Simulation summary

r²SCAN on r²SCAN+rVV10 geometries run on hydroxylated wurtzite ZnO(0001), with 5.6 bridging OH per nm², surface Zn atom (bonded to 3 O, and to O of the adsorbate; 1.1 Å below the adsorbate-free surface's top heavy atom; one of 2 alike) beside the adsorbed product of the step OH* + AcOH → OAc* + H2O, coverage 0.92 per nm² (remark: the slab has an unscreened polarization field; the product may have lower forms) finished: atoms-in-molecules (AIM) charge on Zn in the ground state = 1.33 e, Bader charge on core-ionised Zn, counting the hole's positive charge = 1.92 e, range of initial-state Zn 2p3/2 core-level shifts among like atoms (max − min) = 0.08 eV
r2SCAN run on single interstitial Zn atom in a-Ru37Ta37N26, geometry-optimized from the largest cavities, site average (remark: a learned potential made the glass) finished: Bader charge of Zn at its equilibrium site = 0.22 e, atomic volume of Zn at its relaxed site from Bader analysis = 12.5 Å³, local moment on the Zn atom at its resting site = 0 Bohr magnetons, equilibrium distance between Zn and the closest atom = 2.17 Å
r2SCAN run on zinc-blende ZnSe (F-43m), Sc incorporated on the Zn sublattice (Sc_Zn), charge +1, atom: Zn with 4 Se at 2.43 to 2.50 Å, 4.1 Å from the defect finished: QTAIM atomic charge of Zn in the ground state = 0.80 e, shift in the QTAIM atomic charge of Zn from its value in the defect-free crystal = 0.00 e